Ga2EuSi2O8 [P-3], at 300 kelvin
functional: r2SCAN meta-GGA
third-order force as a percentage of the second-order force for classical thermal displacements: 15
100 × τ_4ph⁻¹/τ_total⁻¹ for heat-carrying modes: 15
tunnelling contribution as a percentage of thermal conductivity: 9

CrBa2SbO6 [Fm-3m], at 300 kelvin
functional: r²SCAN+U
third-order force as a percentage of the second-order force for classical thermal displacements: 17
100 × τ_4ph⁻¹/τ_total⁻¹ for heat-carrying modes: 5
tunnelling contribution as a percentage of thermal conductivity: 3

AlPSe4 [P-42c], at 300 kelvin
functional: r²SCAN+rVV10
third-order force as a percentage of the second-order force for classical thermal displacements: 17
100 × τ_4ph⁻¹/τ_total⁻¹ for heat-carrying modes: 17
tunnelling contribution as a percentage of thermal conductivity: 10

CdLi2SiO4 [Pmn2_1], at 300 kelvin
functional: r2SCAN meta-GGA
third-order force as a percentage of the second-order force for classical thermal displacements: 17
100 × τ_4ph⁻¹/τ_total⁻¹ for heat-carrying modes: 6
tunnelling contribution as a percentage of thermal conductivity: 4

Sr2MnAs2 [Ibam], at 600 K
functional: r²SCAN+rVV10
third-order force as a percentage of the second-order force for classical thermal displacements: 26
100 × τ_4ph⁻¹/τ_total⁻¹ for heat-carrying modes: 13
tunnelling contribution as a percentage of thermal conductivity: 14

stannite-type ZnCu2SiTe4, at 600 kelvin
functional: r²SCAN+rVV10
third-order force as a percentage of the second-order force for classical thermal displacements: 29
100 × τ_4ph⁻¹/τ_total⁻¹ for heat-carrying modes: 27
tunnelling contribution as a percentage of thermal conductivity: 3

FeAsP [Pmn2_1], at 600 kelvin
functional: r2SCAN meta-GGA
third-order force as a percentage of the second-order force for classical thermal displacements: 16
100 × τ_4ph⁻¹/τ_total⁻¹ for heat-carrying modes: 8
tunnelling contribution as a percentage of thermal conductivity: 1

T′-Pr2CuO4 [I4/mmm], at 300 K
functional: r2SCAN meta-GGA
third-order force as a percentage of the second-order force for classical thermal displacements: 16
100 × τ_4ph⁻¹/τ_total⁻¹ for heat-carrying modes: 7
tunnelling contribution as a percentage of thermal conductivity: 4

CoO (cobalt monoxide) [R-3m], at 300 kelvin
functional: r²SCAN+U
third-order force as a percentage of the second-order force for classical thermal displacements: 18
100 × τ_4ph⁻¹/τ_total⁻¹ for heat-carrying modes: 9
tunnelling contribution as a percentage of thermal conductivity: 1

YSiF7 [P2_1], at 600 kelvin
functional: r2SCAN meta-GGA
third-order force as a percentage of the second-order force for classical thermal displacements: 20
100 × τ_4ph⁻¹/τ_total⁻¹ for heat-carrying modes: 34
tunnelling contribution as a percentage of thermal conductivity: 39

Mn2Cd3Te5 [I-4m2], at 300 kelvin
functional: r²SCAN+rVV10
third-order force as a percentage of the second-order force for classical thermal displacements: 24
100 × τ_4ph⁻¹/τ_total⁻¹ for heat-carrying modes: 32
tunnelling contribution as a percentage of thermal conductivity: 3

titania-II, at 300 kelvin
functional: r2SCAN meta-GGA
third-order force as a percentage of the second-order force for classical thermal displacements: 14
100 × τ_4ph⁻¹/τ_total⁻¹ for heat-carrying modes: 6
tunnelling contribution as a percentage of thermal conductivity: 10

AlFeLa3S7 [P6_3], at 300 kelvin
functional: r2SCAN meta-GGA
third-order force as a percentage of the second-order force for classical thermal displacements: 18
100 × τ_4ph⁻¹/τ_total⁻¹ for heat-carrying modes: 11
tunnelling contribution as a percentage of thermal conductivity: 30

VS (vanadium monosulfide) [P6_3/mmc], at 300 kelvin
functional: r2SCAN meta-GGA
third-order force as a percentage of the second-order force for classical thermal displacements: 16
100 × τ_4ph⁻¹/τ_total⁻¹ for heat-carrying modes: 7
tunnelling contribution as a percentage of thermal conductivity: 1

Ca2BiO6As [Cmc2_1], at 600 kelvin
functional: r2SCAN meta-GGA
third-order force as a percentage of the second-order force for classical thermal displacements: 22
100 × τ_4ph⁻¹/τ_total⁻¹ for heat-carrying modes: 21
tunnelling contribution as a percentage of thermal conductivity: 44

MnBiS2Br [C2/m], at 300 kelvin
functional: r2SCAN meta-GGA
third-order force as a percentage of the second-order force for classical thermal displacements: 18
100 × τ_4ph⁻¹/τ_total⁻¹ for heat-carrying modes: 12
tunnelling contribution as a percentage of thermal conductivity: 16